## Mg5Al3 (Amm2)
DFT-PBEsol results
volume: 19.7 Å³/atom